DFT results

According to r2SCAN meta-GGA, a (100)-oriented surface of Ba$_2$InTaO$_6$ in Fm$\bar{3}$m (remark: with the H2O split) has an adsorption energy of H$_2$O at a cation site of -1.46 eV and a H$_2$O adsorption energy minus NH$_3$ adsorption energy on a metal/metalloid cation of -0.42 eV. According to r²SCAN+U, a (10$\bar{1}$2)-oriented surface of LaFeTeO$_6$ in P$\bar{3}$1c (remark: with the H2O split) has an adsorption energy of H$_2$O at a cation site of -1.35 eV and a CO adsorption energy minus H$_2$O adsorption energy on a metal/metalloid cation of 0.99 eV. According to r2SCAN meta-GGA, a (112)-oriented surface of scheelite-type YVO$_4$ (on: cation) (remark: with the H2O split) has an adsorption energy of H$_2$O at a cation site of -1.65 eV and a CO adsorption energy minus H$_2$O adsorption energy on a metal/metalloid cation of 1.14 eV. At the r²SCAN+U with 3.5 eV on V level, a (101)-oriented surface of TiVO$_4$ in C222$_1$ (on: cation, u: V 3.5) (remark: with the H2O split) shows an adsorption energy of H$_2$O at a cation site of -0.86 eV and a H$_2$O adsorption energy minus NH$_3$ adsorption energy on a metal/metalloid cation of 0.19 eV. According to r2SCAN meta-GGA, a (0001)-oriented surface of A-type Gd$_2$O$_3$ (on: cation) has an adsorption energy of H$_2$O at a cation site of -0.64 eV, an adsorption energy of NH$_3$ at a cation site of -0.67 eV and a H$_2$O adsorption energy minus NH$_3$ adsorption energy on a metal/metalloid cation of 0.02 eV. At the r²SCAN+U level, the (001) surface of Li2CoW2O8 in P-1 shows an adsorption energy of H$_2$O at a cation site of -0.85 eV, an adsorption energy of CO at a cation site of -0.31 eV and a CO adsorption energy minus H$_2$O adsorption energy on a metal/metalloid cation of 0.54 eV. At the r2SCAN meta-GGA level, a (131)-oriented surface of K$_3$BiCd$_2$O$_6$ in C2/m (remark: with the H2O split) shows an adsorption energy of H$_2$O at a cation site of -1.13 eV and a H$_2$O adsorption energy minus NH$_3$ adsorption energy on a metal/metalloid cation of -0.60 eV. According to r2SCAN meta-GGA, a (001)-oriented surface of Fe$_2$GeO$_5$ in P$\bar{1}$ has an adsorption energy of H$_2$O at a cation site of -1.05 eV, an adsorption energy of NH$_3$ at a cation site of -1.22 eV and a H$_2$O adsorption energy minus NH$_3$ adsorption energy on a metal/metalloid cation of 0.16 eV. At the r²SCAN+U level, a (110)-oriented surface of inverse trirutile Cr$_2$WO$_6$ (remark: with the H2O split) shows an adsorption energy of H$_2$O at a cation site of -2.50 eV. At the r²SCAN+U level, a (100)-oriented surface of VO in Pmmn (on: cation) (remark: with the H2O split) shows an adsorption energy of H$_2$O at a cation site of -2.57 eV. At the r²SCAN+U level, a (100)-oriented surface of GaV$_3$O$_9$ in C2/c (remark: with the H2O split) shows an adsorption energy of H$_2$O at a cation site of -1.43 eV and a H$_2$O adsorption energy minus NH$_3$ adsorption energy on a metal/metalloid cation of 0.40 eV. According to r²SCAN+U, a (31$\bar{2}$)-oriented surface of Mg$_4$VO$_5$ in C2/m (on: cation) has an adsorption energy of H$_2$O at a cation site of -0.67 eV, an adsorption energy of NH$_3$ at a cation site of -0.75 eV and a H$_2$O adsorption energy minus NH$_3$ adsorption energy on a metal/metalloid cation of 0.08 eV. At the r²SCAN+U with 3 eV on V level, a (111)-oriented surface of In$_3$VO$_6$ in Ia$\bar{3}$ (on: cation, u: V 3) (remark: with the H2O split) shows an adsorption energy of H$_2$O at a cation site of -1.93 eV. At the r2SCAN meta-GGA level, a (011)-oriented surface of Cs$_3$PO$_4$ in Pnma shows an adsorption energy of H$_2$O at a cation site of -0.94 eV, an adsorption energy of NH$_3$ at a cation site of -0.61 eV and a H$_2$O adsorption energy minus NH$_3$ adsorption energy on a metal/metalloid cation of -0.33 eV. According to r²SCAN+U, a (010)-oriented surface of Fe$_8$O$_9$ in P$\bar{1}$ has an adsorption energy of H$_2$O at a cation site of -1.17 eV, an adsorption energy of CO at a cation site of -0.53 eV and a CO adsorption energy minus H$_2$O adsorption energy on a metal/metalloid cation of 0.64 eV. At the r²SCAN+U level, a (010)-oriented surface of HfVO$_4$ in P2/c (on: cation) shows an adsorption energy of H$_2$O at a cation site of -1.08 eV, an adsorption energy of NH$_3$ at a cation site of -1.22 eV and a H$_2$O adsorption energy minus NH$_3$ adsorption energy on a metal/metalloid cation of 0.14 eV.